Relaxed structures from a DFT study of a Si dangling bond (backed by three C) near the interface of SiO2 on the polar faces of 4H-SiC (model 3)

They can include metastable forms and reference structures, such as a clean host or a free molecule. Learned potentials proposed many of the starting structures, and made any amorphous part.

A reaction's end (C91H8O62Si119), relaxed in r2SCAN:
280
Lattice="11.0972 0 0 -0.4268 11.089 0 -0.2774 0.1456 26.3739" pbc="T T T"
C 4.121 4.501 0.594
C 3.269 7.49 0.58
C 0.034 0.057 0.739
C 8.028 0.792 0.661
C 5.025 1.53 0.688
C 1.955 2.189 0.741
C 10.125 3.017 0.718
C 7.133 3.769 0.667
C 1.15 5.226 0.733
C 6.309 6.714 0.749
C 5.504 9.65 0.665
C 9.294 5.973 0.783
C 0.329 8.178 0.781
C 8.505 8.988 0.81
C 2.412 10.415 0.833
Si 3.712 2.757 1.224
Si 9.768 1.268 1.265
Si 6.734 2.032 1.299
Si 0.722 3.503 1.325
Si 8.846 4.248 1.313
Si 5.847 4.986 1.294
Si 2.862 5.744 1.255
Si 8.025 7.209 1.334
Si 5.008 7.946 1.291
Si 4.185 10.889 1.272
Si -0.109 6.461 1.358
Si 2.024 8.663 1.366
Si 10.225 9.451 1.397
Si 7.169 10.188 1.36
Si 1.621 0.549 1.611
C 9.725 1.281 3.191
C 6.723 2.026 3.189
C 3.718 2.766 3.154
C 0.742 3.503 3.219
C 8.85 4.242 3.206
C 5.855 4.985 3.184
C 2.88 5.734 3.167
C -0.102 6.464 3.242
C 8.012 7.221 3.22
C 5.005 7.945 3.188
C 7.16 10.167 3.231
C 4.165 10.893 3.188
C 2.035 8.67 3.252
C 10.172 9.43 3.274
C 1.61 0.548 3.401
Si 6.296 0.303 3.84
Si 8.435 2.514 3.829
Si 5.432 3.26 3.81
Si 2.454 4.005 3.819
Si 7.572 5.48 3.829
Si 4.579 6.22 3.823
Si 6.719 8.436 3.841
Si 3.34 1.053 3.876
Si 0.306 1.798 3.898
Si 10.561 4.741 3.853
Si 1.606 6.948 3.864
Si 9.721 7.7 3.871
Si 3.738 9.173 3.852
Si 0.763 9.89 3.937
Si 8.875 10.657 3.865
C 6.297 0.299 5.734
C 8.432 2.517 5.728
C 5.438 3.261 5.711
C 2.457 4.005 5.725
C 10.567 4.744 5.747
C 7.573 5.48 5.726
C 4.582 6.221 5.721
C 6.717 8.432 5.735
C 3.735 9.178 5.748
C 3.325 1.05 5.762
C 0.316 1.792 5.778
C 1.606 6.955 5.757
C 9.715 7.699 5.762
C 0.756 9.906 5.81
C 8.864 10.652 5.757
Si 6.719 2.027 6.344
Si 5.861 4.989 6.344
Si 1.607 0.558 6.398
Si 9.708 1.29 6.377
Si 3.737 2.778 6.363
Si 0.752 3.519 6.381
Si 8.859 4.249 6.354
Si 2.882 5.725 6.371
Si -0.101 6.469 6.386
Si 8.003 7.204 6.364
Si 5.009 7.94 6.366
Si 2.036 8.674 6.405
Si 10.139 9.419 6.408
Si 7.152 10.153 6.366
Si 4.167 10.898 6.377
C 6.716 2.024 8.228
C 3.729 2.777 8.245
C 8.866 4.255 8.237
C 5.857 4.99 8.23
C 8.008 7.206 8.248
C 1.602 0.56 8.291
C 9.71 1.286 8.252
C 0.755 3.519 8.271
C 2.876 5.729 8.262
C -0.097 6.48 8.275
C 5.004 7.938 8.254
C 2.03 8.68 8.295
C 10.141 9.424 8.298
C 7.152 10.145 8.255
C 4.158 10.896 8.26
Si 7.15 3.759 8.834
Si 10.986 0.066 8.924
Si 8.003 0.787 8.858
Si 4.998 1.542 8.869
Si 2.035 2.289 8.915
Si 10.14 3.009 8.874
Si 4.147 4.495 8.884
Si 1.172 5.246 8.917
Si 9.294 5.987 8.888
Si 6.302 6.717 8.868
Si 3.301 7.443 8.92
Si 0.324 8.198 8.946
Si 8.439 8.917 8.918
Si 5.439 9.661 8.88
Si 2.453 10.407 8.915
C 7.995 0.776 10.734
C 7.153 3.761 10.699
C 6.309 6.721 10.743
C 10.978 0.075 10.829
C 4.988 1.541 10.755
C 2.037 2.297 10.824
C 10.139 3.001 10.757
C 4.136 4.496 10.777
C 1.161 5.252 10.816
C 9.31 5.992 10.774
C 3.29 7.439 10.83
C 8.45 8.908 10.83
C 5.434 9.654 10.768
C 2.449 10.414 10.813
C 0.331 8.212 10.864
Si 6.714 2.03 11.284
Si 8.87 4.258 11.315
Si 5.864 4.995 11.305
Si 1.599 0.57 11.437
Si 9.662 1.3 11.415
Si 0.731 3.527 11.415
Si 5.014 7.92 11.39
Si 7.149 10.136 11.369
Si 4.166 10.898 11.392
Si 3.752 2.788 11.464
Si 2.858 5.708 11.473
Si -0.104 6.494 11.504
Si 8.02 7.164 11.463
Si 2.038 8.702 11.492
Si 10.148 9.437 11.51
C 6.708 2.008 13.099
C 8.894 4.268 13.136
C 5.843 4.996 13.121
C 1.606 0.606 13.323
C 0.695 3.528 13.295
C 5.009 7.893 13.269
C 7.14 10.11 13.254
C 4.194 10.893 13.285
C 9.599 1.317 13.374
C 3.784 2.793 13.447
C 2.852 5.686 13.431
C -0.082 6.508 13.42
C 8.011 7.118 13.375
C 2.066 8.733 13.427
C 10.166 9.484 13.436
Si 6.334 0.339 13.757
Si 6.727 8.339 13.842
Si 3.359 1.039 13.918
Si 0.24 1.81 13.852
Si 8.267 2.682 13.87
Si 5.634 3.316 13.89
Si 10.502 4.784 13.894
Si 7.525 5.293 13.877
Si 4.615 6.144 13.857
Si 8.807 10.651 13.859
Si 2.377 3.927 14.037
Si 1.628 7.003 14.042
Si 3.831 9.168 13.959
Si 0.795 10.008 14.056
Si 9.687 7.725 14.264
C 7.146 3.747 15.112
O 6.56 0.533 15.382
O 3.434 0.85 15.544
O 0.082 1.869 15.468
O 10.182 4.776 15.525
O 4.835 5.942 15.473
O 6.659 8.303 15.479
O 4.176 9.16 15.604
O 2.046 3.641 15.675
O 1.829 7.204 15.677
O 1 10.264 15.71
O 8.49 10.454 15.691
H 8.844 9.522 15.889
H 7.154 3.754 16.198
Si 1.013 2.658 16.528
Si 5.473 8.721 16.497
Si 7.067 11.028 16.524
Si 2.399 0.174 16.59
Si 10.496 4.884 17.1
Si 4.675 6.014 17.068
Si 1.862 6.744 17.223
O 1.709 1.452 17.339
O 6.229 9.914 17.33
O 8.013 1.091 17.489
O 0.018 3.443 17.532
O 3.147 5.812 17.496
O 0.553 5.905 17.471
O 5.149 7.511 17.51
O 5.508 4.848 17.786
O 2.73 10.529 17.803
O 9.309 5.468 18.044
O 1.857 7.829 18.426
O 7.057 3.139 18.913
Si 7.651 1.644 18.959
Si 5.755 4.07 19.176
Si 9.639 6.263 19.446
O 10.524 7.641 19.418
Si 2.597 10.52 19.418
O 4.508 3.138 19.616
O 6.576 0.661 19.681
Si 0.929 8.202 19.714
O 9.033 1.63 19.794
O 1.177 9.814 19.831
O 3.86 9.613 19.906
O 8.198 6.694 20.022
O 3.076 0.927 20.057
O 6.049 5.163 20.326
O 10.434 5.169 20.36
O 5.869 7.821 20.502
Si 3.87 2.161 20.754
Si 6.792 6.525 20.786
Si 4.792 8.913 21.031
O 1.365 7.608 21.168
Si 6.307 0.576 21.294
Si 9.073 1.698 21.406
O 5.045 1.507 21.661
O 2.957 3.047 21.744
O 5.624 10.129 21.733
Si 10.378 4.497 21.827
O 9.425 3.195 21.853
O 10.142 0.658 22.008
O 7.62 1.231 21.979
O 3.816 8.135 22.046
O 2.817 5.695 22.089
Si 2.477 7.27 22.297
O 0.719 4.13 22.433
O 7.119 6.36 22.368
Si 2.321 4.247 22.617
O 9.674 5.576 22.783
O 8.733 9.638 23.25
Si 8.274 5.991 23.43
Si 9.503 11.053 23.447
O 2.015 7.594 23.854
O -0.126 11.009 24.114
O 2.725 4.181 24.199
O 8.662 7.279 24.304
Si 8.052 8.741 24.416
O 9.03 0.837 24.458
O 7.802 4.894 24.49
O 6.445 8.615 24.513
O 5.297 4.158 24.596
O 7.131 2.427 24.655
O 3.955 9.118 24.677
O 5.963 11.101 24.652
O 4.077 6.414 24.75
Si 3.164 7.737 25.047
Si 3.926 4.83 25.102
Si 7.591 0.993 25.184
Si 6.769 3.881 25.189
Si 5.382 9.676 25.184
Si 0.822 0.393 25.559
O 1.36 1.969 25.693
O 8.535 9.442 25.783
O 1.746 10.55 25.781
H 4.755 1.658 25.962
H 9.88 3.187 25.994
H 0.818 5.366 26.008
H 6.051 6.859 26.027
H 9.051 6.133 26.068
H 0.051 8.336 26.057

A reaction's end (C91H8O62Si119), relaxed in r2SCAN:
280
Lattice="11.0972 0 0 -0.4268 11.089 0 -0.2774 0.1456 26.3739" pbc="T T T"
C 4.125 4.499 0.594
C 3.279 7.488 0.588
C 0.039 0.056 0.733
C 8.033 0.792 0.659
C 5.031 1.529 0.685
C 1.961 2.188 0.738
C 10.131 3.016 0.714
C 7.136 3.767 0.665
C 1.157 5.225 0.731
C 6.315 6.713 0.747
C 5.512 9.648 0.665
C 9.3 5.971 0.779
C 0.336 8.177 0.778
C 8.512 8.988 0.808
C 2.417 10.413 0.827
Si 3.717 2.755 1.223
Si 9.774 1.267 1.262
Si 6.739 2.03 1.298
Si 0.728 3.501 1.322
Si 8.851 4.246 1.309
Si 5.852 4.985 1.294
Si 2.867 5.741 1.258
Si 8.032 7.208 1.331
Si 5.017 7.945 1.294
Si 4.191 10.888 1.27
Si -0.102 6.46 1.356
Si 2.03 8.662 1.365
Si 10.232 9.45 1.394
Si 7.176 10.188 1.359
Si 1.627 0.547 1.607
C 9.731 1.279 3.186
C 6.729 2.024 3.186
C 3.724 2.764 3.151
C 0.749 3.502 3.215
C 8.857 4.24 3.202
C 5.861 4.983 3.182
C 2.887 5.733 3.167
C -0.095 6.462 3.239
C 8.019 7.22 3.216
C 5.013 7.944 3.188
C 2.041 8.669 3.25
C 7.168 10.166 3.229
C 4.171 10.891 3.185
C 10.179 9.429 3.271
C 1.616 0.546 3.396
Si 6.303 0.301 3.838
Si 8.442 2.512 3.825
Si 5.439 3.258 3.808
Si 2.46 4.003 3.817
Si 10.567 4.739 3.849
Si 7.579 5.478 3.826
Si 4.586 6.218 3.821
Si 6.727 8.435 3.839
Si 3.346 1.05 3.873
Si 0.313 1.796 3.894
Si 1.612 6.946 3.861
Si 9.728 7.699 3.869
Si 3.745 9.172 3.851
Si 0.769 9.889 3.935
Si 8.882 10.655 3.862
C 6.304 0.296 5.73
C 8.44 2.515 5.723
C 5.445 3.258 5.707
C 2.465 4.002 5.72
C 10.575 4.742 5.743
C 7.581 5.478 5.723
C 4.589 6.219 5.717
C 6.725 8.43 5.732
C 3.742 9.176 5.746
C 3.332 1.048 5.759
C 0.323 1.79 5.773
C 1.613 6.953 5.753
C 9.723 7.697 5.759
C 0.763 9.903 5.807
C 8.872 10.65 5.754
Si 6.727 2.024 6.341
Si 8.867 4.246 6.35
Si 5.868 4.986 6.34
Si 1.613 0.556 6.395
Si 9.715 1.287 6.375
Si 3.744 2.776 6.359
Si 0.76 3.516 6.376
Si 2.89 5.723 6.366
Si -0.093 6.467 6.382
Si 8.011 7.203 6.362
Si 5.017 7.939 6.362
Si 2.043 8.671 6.402
Si 10.145 9.417 6.407
Si 7.16 10.15 6.364
Si 4.175 10.896 6.374
C 9.718 1.283 8.249
C 6.724 2.021 8.222
C 3.736 2.775 8.242
C 8.874 4.252 8.231
C 5.865 4.987 8.226
C 8.017 7.205 8.245
C 5.013 7.936 8.25
C 1.608 0.557 8.286
C 0.764 3.515 8.264
C 2.886 5.726 8.256
C -0.088 6.476 8.272
C 2.036 8.676 8.292
C 10.147 9.421 8.296
C 7.161 10.142 8.251
C 4.166 10.894 8.255
Si 7.158 3.755 8.827
Si 10.991 0.061 8.926
Si 8.012 0.784 8.857
Si 5.007 1.54 8.863
Si 2.043 2.285 8.911
Si 10.149 3.006 8.869
Si 4.155 4.492 8.88
Si 1.183 5.24 8.908
Si 9.302 5.984 8.883
Si 6.312 6.714 8.864
Si 3.311 7.44 8.911
Si 0.327 8.197 8.944
Si 8.446 8.916 8.923
Si 5.449 9.659 8.877
Si 2.459 10.406 8.906
C 8.004 0.773 10.73
C 4.997 1.539 10.746
C 10.15 2.997 10.747
C 7.161 3.758 10.689
C 6.32 6.718 10.736
C -0.114 0.068 10.83
C 2.047 2.29 10.82
C 4.145 4.493 10.778
C 1.177 5.244 10.807
C 9.319 5.989 10.767
C 3.301 7.436 10.824
C 8.455 8.907 10.835
C 5.444 9.654 10.762
C 2.455 10.412 10.802
C 0.332 8.212 10.865
Si 6.725 2.026 11.278
Si 8.879 4.253 11.303
Si 5.878 4.992 11.299
Si 1.601 0.563 11.429
Si 9.67 1.296 11.422
Si 0.741 3.518 11.406
Si 5.031 7.921 11.382
Si 7.159 10.139 11.388
Si 4.174 10.896 11.378
Si 3.762 2.781 11.459
Si 2.87 5.707 11.46
Si -0.094 6.485 11.482
Si 8.031 7.165 11.466
Si 2.046 8.7 11.462
Si 10.142 9.436 11.539
C 6.717 2.006 13.088
C 8.902 4.265 13.119
C 5.856 4.991 13.114
C 1.611 0.601 13.323
C 0.713 3.519 13.29
C 5.03 7.893 13.258
C 7.142 10.118 13.263
C 4.191 10.895 13.262
C 9.611 1.314 13.351
C 3.795 2.789 13.442
C -0.065 6.485 13.399
C 8.026 7.115 13.372
C 2.079 8.732 13.406
C 2.872 5.69 13.473
C 10.152 9.483 13.467
Si 6.329 0.342 13.764
Si 0.234 1.802 13.84
Si 6.755 8.352 13.846
Si 3.366 1.033 13.907
Si 8.284 2.67 13.854
Si 5.654 3.311 13.886
Si 10.509 4.758 13.874
Si 7.541 5.294 13.871
Si 4.654 6.153 13.855
Si 1.625 7.005 13.926
Si 3.864 9.175 13.937
Si 2.389 3.909 14.04
Si 0.778 10.004 14.011
Si 8.786 10.667 13.995
Si 9.709 7.694 14.296
C 7.164 3.745 15.101
O 6.424 0.563 15.385
O 3.425 0.846 15.537
O 0.109 1.846 15.462
O 10.174 4.705 15.501
O 4.895 5.953 15.469
O 6.668 8.273 15.474
O 4.191 9.165 15.586
O 8.445 10.708 15.632
O 2.072 3.615 15.677
O 1.109 10.126 15.702
O 1.827 7.499 15.782
H 1.613 8.478 15.846
H 7.178 3.739 16.187
Si 7.093 11.115 16.445
Si 1.034 2.632 16.521
Si 5.519 8.772 16.487
Si 2.426 0.147 16.588
Si 10.504 4.86 17.063
Si 4.726 6.057 17.055
O 1.703 1.405 17.333
O 0.564 5.926 17.301
Si 1.879 6.753 17.32
O 6.267 9.973 17.281
O 3.165 5.833 17.398
O 7.886 1.212 17.464
O 0.074 3.454 17.534
O 5.146 7.562 17.506
O 5.508 4.891 17.825
O 2.719 10.483 17.812
O 9.352 5.451 18.037
O 1.865 7.758 18.561
Si 7.586 1.664 18.962
O 7.024 3.179 19.021
Si 5.714 4.101 19.219
O 10.504 7.617 19.435
Si 2.574 10.516 19.43
Si 9.619 6.235 19.453
O 4.451 3.165 19.615
O 6.515 0.674 19.69
O 8.981 1.605 19.784
Si 0.879 8.209 19.794
O 1.14 9.818 19.828
O 3.817 9.6 19.933
O 3.056 0.928 20.049
O 8.162 6.636 20.003
O 5.959 5.201 20.376
O 10.433 5.155 20.367
O 5.87 7.856 20.518
Si 3.836 2.173 20.754
Si 6.763 6.538 20.8
Si 4.766 8.917 21.053
Si 6.267 0.589 21.303
O 1.294 7.657 21.26
Si 9.037 1.685 21.392
O 5.012 1.534 21.669
O 2.912 3.049 21.742
O 9.384 3.187 21.837
Si 10.35 4.476 21.833
O 5.567 10.147 21.759
O 10.123 0.661 21.997
O 7.592 1.219 21.986
O 2.743 5.697 22.092
O 3.794 8.108 22.052
Si 2.444 7.273 22.339
O 7.114 6.391 22.376
O 0.679 4.098 22.463
Si 2.282 4.239 22.63
O 9.652 5.568 22.776
O 8.745 9.637 23.247
Si 8.264 6 23.435
Si 9.504 11.059 23.439
O 2.005 7.596 23.896
O -0.121 11.024 24.102
O 2.715 4.181 24.203
O 8.675 7.282 24.308
Si 8.062 8.745 24.415
O 9.032 0.836 24.455
O 7.781 4.907 24.491
O 6.455 8.619 24.509
O 5.287 4.141 24.595
O 7.14 2.431 24.652
O 4.077 6.407 24.747
O 3.965 9.11 24.679
O 5.963 11.104 24.654
Si 3.923 4.824 25.103
Si 3.175 7.734 25.066
Si 7.594 0.994 25.182
Si 6.763 3.878 25.19
Si 5.39 9.676 25.185
Si 0.826 0.394 25.553
O 1.367 1.968 25.69
O 8.543 9.446 25.781
O 1.75 10.548 25.775
H 4.76 1.657 25.96
H 9.887 3.185 25.989
H 0.827 5.367 26.006
H 6.055 6.858 26.026
H 9.06 6.131 26.065
H 0.059 8.334 26.054

A reaction's end (C91H8O62Si119), relaxed in HSE06:
280
Lattice="11.0972 0 0 -0.4268 11.089 0 -0.2774 0.1456 26.3739" pbc="T T T"
C 4.113 4.497 0.61
C 3.267 7.487 0.592
C 8.026 0.791 0.679
C 5.022 1.529 0.708
C 10.123 3.017 0.738
C 7.128 3.768 0.684
C 5.502 9.648 0.685
C 0.032 0.058 0.756
C 1.95 2.186 0.754
C 1.146 5.224 0.752
C 9.289 5.972 0.798
C 6.305 6.713 0.768
C 0.327 8.176 0.798
C 8.506 8.983 0.82
C 2.406 10.415 0.839
Si 3.706 2.754 1.244
Si 9.766 1.268 1.284
Si 6.73 2.03 1.317
Si 0.72 3.501 1.346
Si 8.842 4.247 1.329
Si 5.84 4.985 1.309
Si 2.858 5.743 1.271
Si 5.004 7.944 1.308
Si 4.181 10.888 1.29
Si -0.112 6.46 1.375
Si 8.022 7.208 1.355
Si 2.023 8.662 1.379
Si 10.223 9.449 1.415
Si 7.17 10.185 1.373
Si 1.619 0.548 1.629
C 9.723 1.279 3.204
C 6.721 2.025 3.203
C 3.715 2.765 3.168
C 0.74 3.502 3.235
C 8.848 4.241 3.219
C 5.851 4.983 3.196
C 2.878 5.734 3.18
C 8.009 7.22 3.236
C 5.002 7.945 3.201
C 7.16 10.165 3.243
C 4.162 10.891 3.201
C -0.104 6.463 3.256
C 2.034 8.669 3.263
C 10.171 9.43 3.288
C 1.608 0.547 3.417
Si 6.295 0.301 3.849
Si 8.433 2.513 3.839
Si 5.43 3.259 3.821
Si 2.452 4.005 3.831
Si 7.569 5.478 3.84
Si 4.576 6.219 3.833
Si 3.339 1.052 3.888
Si 0.305 1.797 3.91
Si 10.558 4.74 3.864
Si 1.604 6.947 3.873
Si 9.72 7.7 3.882
Si 6.716 8.435 3.851
Si 3.736 9.172 3.864
Si 0.762 9.889 3.948
Si 8.873 10.656 3.876
C 6.296 0.297 5.74
C 8.431 2.516 5.735
C 5.436 3.26 5.718
C 2.456 4.005 5.732
C 7.572 5.479 5.733
C 4.58 6.22 5.727
C 6.715 8.431 5.742
C 3.325 1.049 5.771
C 0.315 1.792 5.786
C 10.566 4.744 5.754
C 1.606 6.955 5.763
C 9.714 7.699 5.769
C 3.734 9.177 5.756
C 0.756 9.904 5.818
C 8.864 10.651 5.765
Si 6.718 2.026 6.347
Si 5.86 4.988 6.347
Si 1.607 0.557 6.403
Si 9.707 1.289 6.381
Si 3.736 2.778 6.367
Si 0.752 3.519 6.385
Si 8.858 4.248 6.357
Si 2.881 5.725 6.375
Si -0.101 6.469 6.389
Si 8.002 7.203 6.367
Si 5.008 7.939 6.37
Si 2.036 8.673 6.41
Si 10.139 9.418 6.413
Si 7.151 10.152 6.369
Si 4.167 10.897 6.382
C 6.715 2.023 8.228
C 3.728 2.777 8.246
C 8.867 4.254 8.237
C 5.857 4.989 8.23
C 8.009 7.206 8.247
C 1.603 0.559 8.293
C 9.711 1.286 8.253
C 0.756 3.519 8.272
C 2.876 5.729 8.263
C -0.096 6.48 8.275
C 5.004 7.937 8.255
C 2.03 8.679 8.297
C 10.141 9.424 8.3
C 7.152 10.143 8.255
C 4.158 10.896 8.262
Si 7.151 3.758 8.829
Si 10.986 0.065 8.923
Si 8.004 0.786 8.854
Si 4.998 1.541 8.866
Si 2.035 2.289 8.915
Si 10.141 3.008 8.87
Si 4.146 4.494 8.883
Si 1.173 5.246 8.915
Si 9.295 5.987 8.884
Si 6.303 6.717 8.864
Si 3.301 7.442 8.919
Si 0.325 8.197 8.945
Si 8.44 8.916 8.917
Si 5.439 9.66 8.878
Si 2.453 10.406 8.914
C 7.997 0.774 10.727
C 4.988 1.54 10.749
C 10.141 2.999 10.75
C 7.155 3.76 10.69
C 6.312 6.722 10.735
C 10.979 0.075 10.825
C 2.039 2.298 10.82
C 4.136 4.495 10.771
C 1.163 5.252 10.809
C 9.313 5.992 10.765
C 3.291 7.439 10.826
C 8.452 8.906 10.824
C 5.435 9.653 10.763
C 2.451 10.413 10.809
C 0.333 8.213 10.858
Si 6.715 2.029 11.27
Si 8.873 4.258 11.302
Si 5.866 4.995 11.29
Si 1.6 0.57 11.428
Si 9.663 1.3 11.408
Si 0.732 3.528 11.405
Si 5.016 7.919 11.38
Si 7.152 10.135 11.358
Si 4.168 10.898 11.384
Si 3.754 2.788 11.459
Si 2.859 5.708 11.467
Si -0.102 6.494 11.495
Si 8.022 7.162 11.453
Si 2.04 8.702 11.486
Si 10.15 9.436 11.502
C 6.709 2.006 13.082
C 8.899 4.268 13.12
C 5.845 4.996 13.102
C 7.143 10.108 13.24
C 1.608 0.609 13.312
C 0.696 3.531 13.283
C 5.014 7.89 13.256
C 4.198 10.893 13.275
C 9.597 1.319 13.362
C 3.79 2.794 13.437
C 2.853 5.687 13.421
C -0.079 6.511 13.404
C 8.015 7.111 13.358
C 2.07 8.735 13.419
C 10.169 9.485 13.422
Si 6.34 0.338 13.741
Si 0.241 1.813 13.836
Si 8.267 2.684 13.848
Si 4.618 6.142 13.842
Si 6.734 8.336 13.822
Si 8.809 10.651 13.843
Si 3.361 1.039 13.906
Si 5.639 3.317 13.868
Si 10.504 4.789 13.882
Si 7.527 5.29 13.855
Si 3.838 9.167 13.946
Si 2.379 3.927 14.021
Si 1.629 7.005 14.031
Si 0.798 10.011 14.043
Si 9.689 7.723 14.246
C 7.147 3.748 15.084
O 6.574 0.537 15.363
O 0.08 1.876 15.449
O 3.432 0.847 15.53
O 10.186 4.794 15.513
O 4.841 5.934 15.455
O 6.676 8.301 15.457
O 4.193 9.151 15.586
O 2.046 3.64 15.654
O 1.82 7.208 15.665
O 0.998 10.271 15.695
O 8.494 10.459 15.674
H 8.848 9.541 15.88
H 7.153 3.754 16.168
Si 1.011 2.665 16.505
Si 5.491 8.712 16.472
Si 7.072 11.029 16.506
Si 2.393 0.18 16.575
Si 4.683 6.012 17.048
Si 10.503 4.894 17.087
Si 1.863 6.755 17.212
O 1.704 1.461 17.316
O 6.241 9.908 17.303
O 8.01 1.086 17.479
O 0.018 3.451 17.509
O 3.156 5.836 17.479
O 0.565 5.905 17.465
O 5.176 7.502 17.484
O 5.499 4.835 17.767
O 2.714 10.542 17.798
O 9.325 5.478 18.039
O 1.852 7.834 18.42
Si 7.65 1.638 18.948
O 7.054 3.131 18.899
Si 5.758 4.068 19.16
Si 9.639 6.277 19.44
O 10.53 7.647 19.419
Si 2.592 10.529 19.411
O 4.511 3.145 19.616
O 6.572 0.662 19.667
Si 0.933 8.208 19.712
O 9.03 1.609 19.782
O 1.177 9.819 19.827
O 3.852 9.62 19.9
O 8.194 6.72 19.993
O 3.073 0.935 20.05
O 6.062 5.172 20.294
O 10.411 5.189 20.375
O 5.862 7.823 20.497
Si 3.869 2.168 20.748
Si 6.795 6.532 20.764
Si 4.788 8.919 21.019
O 1.374 7.619 21.167
Si 6.305 0.58 21.278
Si 9.075 1.681 21.392
O 5.044 1.508 21.647
O 2.964 3.057 21.74
O 5.623 10.134 21.713
O 9.447 3.173 21.825
Si 10.375 4.488 21.826
O 10.129 0.639 22.014
O 7.617 1.234 21.96
O 3.817 8.145 22.038
O 2.815 5.704 22.092
O 7.133 6.35 22.339
Si 2.482 7.279 22.297
O 0.725 4.135 22.415
Si 2.323 4.254 22.612
O 9.66 5.524 22.815
O 8.757 9.628 23.276
Si 8.259 5.979 23.427
Si 9.502 11.053 23.462
O 2.032 7.598 23.857
O -0.128 11.039 24.131
O 2.718 4.185 24.196
O 8.657 7.27 24.291
Si 8.063 8.734 24.432
O 9.016 0.821 24.47
O 7.75 4.914 24.499
O 6.457 8.629 24.534
O 5.273 4.122 24.623
O 7.144 2.431 24.674
O 3.968 9.105 24.696
O 5.952 11.107 24.681
O 4.076 6.4 24.769
Si 3.913 4.818 25.115
Si 3.173 7.729 25.057
Si 7.586 0.993 25.203
Si 6.753 3.876 25.207
Si 5.386 9.676 25.207
Si 0.82 0.402 25.58
O 1.359 1.972 25.728
O 8.547 9.409 25.808
O 1.741 10.561 25.806
H 4.751 1.657 25.984
H 9.88 3.185 26.014
H 0.814 5.362 26.028
H 6.046 6.861 26.047
H 9.042 6.137 26.083
H 0.049 8.334 26.076
